Calculated properties

Task: estimate the RPBE result for one adsorbed Sn atom on the bare (110) surface of RuO2 (prior to any reaction with the substrate) (remark: the same calculation in r2SCAN+rVV10 missed its lab check; the slab's magnetism may be an artefact).
Answer: binding energy relative to the free atom (positive = bound) 3.29 eV

Q: What does RPBE give for In diffusion in bulk Cu (remark: the same calculation in r2SCAN missed its lab check)?
A: The relative energy of substitutional In, referenced to the most stable In state there is 0.00 eV and the energy of the In–vacancy pair on the Cu lattice sites above the In ground-state configuration there is 0.76 eV.

Task: estimate the ωB97M-V//r2SCAN+rVV10 result for the reaction O-H* + O-InMe(dmp)* → (O)2In(dmp)* + CH4 (later ligand exchange; following O-H* + InMe2(dmp) → O-InMe(dmp)* + CH4; the grafted In is bonded to one O and one OH of the surface; dmp = 3-dimethylaminopropyl) on hydroxylated bixbyite In2O3(111) with 3.4×10¹⁴ cm⁻² bridging OH groups (A = 1.78 nm² per surface cell) (remark: not checked against measurements; may be largely strain).
Answer: net reaction energy to the desorbed, separated products 1.82 eV, ΔE_rxn (adsorbed products, before desorption) 1.56 eV and E_des (product) 0.27 eV

Q: What does rev-vdW-DF2//r2SCAN+rVV10 give for SrTiO3(001) (tetragonal, TiO2-terminated), bare before adsorption of 0.8 HF per nm² (surface area of 1.21 nm² per cell)?
A: The E_vac(modified) − E_vac(unmodified), each relative to the potential deep in the slab is 0.37 eV.

Q: What does PBEsol on r2SCAN+rVV10 geometries give for a (111) superlattice of perovskite BaTiO3 and BaSnO3 (2 and 2 cation planes in turn, stress-free, space group R-3m, pseudocubic axes a ≤ b ≤ c) (remark: this method missed its lab check; its symmetry isn't settled)?
A: The optical dielectric constant ε_opt (E ∥ a) is 5.49, the b-axis optical permittivity is 5.49 and the optical permittivity ε_∞ along c is 5.49.

Task: estimate the PBEsol (partly with r2SCAN force constants) + T-matrix and Boltzmann transport result for Sc on Al's site in α-Al2O3 (R-3c) (charge -1, 1 unpaired electron, no free-carrier scattering, 1e20 defects/cm³) (remark: the same calculation in r2SCAN missed its lab check on dopants that give free carriers; leaves out scattering by the defect's spin or reorientation; sensitive to a small gap between the defect's levels).
Answer: average defect scattering rate of 2 THz phonons from mass contrast alone 0.038 ns⁻¹, average defect scattering rate of 3 THz phonons from mass contrast alone 0.23 ns⁻¹, average defect scattering rate of 4 THz phonons from mass contrast alone 0.93 ns⁻¹, average defect scattering rate of 6 THz phonons from mass contrast alone 13 ns⁻¹, average defect scattering rate of 8 THz phonons from mass contrast alone 39 ns⁻¹ and average defect scattering rate of 12 THz phonons from mass contrast alone 22 ns⁻¹

Task: estimate the rev-vdW-DF2 result for an ordered monolayer of the carboxylic acid C11H5F17O2 (R-COOH → RCOO* + ½ H2, R = 1H,1H,2H,2H-perfluorodecyl) on bare Pd(111) (2.54 molecules per nm², 1 per cell) (remark: this kind of calculation missed its lab check; r2SCAN+rVV10's magnetism here may be an artefact; such changes were mostly too negative; without spin, though the layer may be magnetic).
Answer: Φ_coated − Φ_uncoated -0.45 eV

Task: estimate the ωB97M-V/SMD//B3LYP-D4 result for In–P oxidation by H2O2(aq) in InP modeled as the In(OH)2(H2O)-PH2 cluster (4 further explicit waters, etchant at 1 mol/L, a second alternative to the lowest path found, multistep oxidation) (remark: this method missed its lab check; probably too high, as this functional overestimates saddles with a long O-O bond; the metal has fewer neighbors than in many solids, so may react far more easily than its film; the metal may hold too few waters; ωB97M-V's barriers on metals are below measured ones).
Answer: effective activation Gibbs energy at 25 °C (maximum rise above the lowest preceding minimum, reactants included) 132.3 kJ mol⁻¹

Task: estimate the HISS result for N on O's site next to Ta on Hf's site in monoclinic HfO2 (P21/c) (on the O site with 4 Hf neighbours at a mean 2.20 Å, net spin 1 μB at charge -1 and 2 μB at charge -2) (remark: the pair isn't bound at some charges; such barriers missed their lab check, and real ones can be far lower).
Answer: classical electron capture barrier at charge -1 from the configuration coordinate diagram 0.06 eV and nonradiative electron capture barrier in the Marcus approximation, charge state -1 before capture 0.07 eV

Q: What does r2SCAN+rVV10 give for initially bare diamond(100), with symmetric dimers (2×1), after adsorbing 11.9 Cl per nm² (1.01 nm² cell) (remark: r2SCAN+rVV10's magnetism here may be an artefact)?
A: The pre-modification mean Bader charge of surface C that becomes bonded to 1 added Cl is -0.04 e, the avg. Bader partial charge, surface C carrying 1 added Cl, after modification is 0.14 e, the avg. C-C back bond length, surface before modification, intact bonds, surface C with 1 added Cl is 1.469 angstrom and the mean d(C–C) of intact back bonds, post-modification, surface C with 1 added Cl is 1.571 angstrom.

Q: What does RPBE//r2SCAN+rVV10 give for the La2O3 (0001) facet (hexagonal phase, hydroxylated with OH, rearranged) with Br in place of OH at an areal density of 7.5 nm⁻² (surface area of 1.20 nm² per cell) (remark: a rebuilt layer, which a real surface needn't reach)?
A: The E_vac(modified) − E_vac(unmodified), each relative to the potential deep in the slab is 1.98 eV.

Task: estimate the r²SCAN result for AlN (F-43m) (in shear on (111) along [-1-12], other stresses relaxed) (remark: past the first instability in r2SCAN).
Answer: d(Al–N) of the most stretched bond at shear strain γ = 21% 1.928 angstrom, d(Al–N) of the most stretched bond at shear strain γ = 24.5% 1.944 angstrom, d(Al–N) of the most stretched bond at shear strain γ = 28% 1.964 angstrom, d(Al–N) of the most stretched bond at shear strain γ = 31.5% 1.985 angstrom, d(Al–N) of the most stretched bond at shear strain γ = 35% 2.008 angstrom and d(Al–N) of the most stretched bond at shear strain γ = 38.5% 2.032 angstrom

Q: What does r2SCAN+rVV10 give for (001)-oriented polar orthorhombic Hf0.5Zr0.5O2 (space group Pca2_1) between short-circuited oxygen-terminated RuO2(100) electrodes (8 cation planes thick, ordered alloy, rutile RuO2 strained to fit the film, abrupt single-domain model, polarization counted from cubic fluorite, with 1/2 O added and 1/2 H added for each outermost cation at its top interface, polarized toward the top interface, at the interface that the polarization points toward) (remark: not checked against measurements; the film reconstructed here)?
A: The areal number density of film Zr to electrode O contacts is 6.3 per nm², the minimum Zr(film)–O(electrode) interatomic distance d_min is 2.16 angstrom, the average Zr(film)–O(electrode) bond length is 2.31 angstrom, the areal number density of film Zr to electrode Ru contacts is 7.6 per nm², the minimum Zr(film)–Ru(electrode) interatomic distance d_min is 3.04 angstrom and the average Zr(film)–Ru(electrode) bond length is 3.34 angstrom.

Q: What does rev-vdW-DF2 give for the band of the Ir-H stretch of IrH bonded to 9 Ir and Si (one mode per cell) at the reacting site before the step SiH2Cl* → SiH2* + Cl* (earlier: SiH2Cl2 dissociates at its bond to Cl) on bare Ir(111) (1.0 nm² cell) (remark: not checked against measurements; one H had left the Si atom beforehand, which the equation doesn't show)?
A: The surface-normal component of the infrared intensity per cell is 0.2 km/mol.

Q: What does optB86b-vdW on r2SCAN geometries give for V migration by the vacancy mechanism in Ni2Al3 (P-3m1) (on Al's site, paired with a vacancy of Al) (remark: not checked against measurements; an upper bound; activation energies built on it missed their lab check)?
A: The migration energy in the (001) plane is 0.74 eV, the E_m (3D), upper bound is 0.94 eV and the E_saddle,max (solute hops) − E_min (solute–vacancy pair) is 0.74 eV.

Task: estimate the r2SCAN on r2SCAN+rVV10 geometries result for a surface N atom (bonded to 2 Si, and to C of the adsorbate; 0.2 Å below the adsorbate-free surface's top heavy atom) beside reacted octafluorocyclobutane (split into C4F5 (on N and Si) and 3 × F (on Si)) on pristine β-Si3N4(0001) (surface coverage 0.67 nm⁻²) (remark: the surface is metastable, as it has a lower form; other products may be lower).
Answer: N Bader charge (ground state) -1.84 e and atoms-in-molecules (AIM) charge on N with the core vacancy present and its charge counted -1.49 e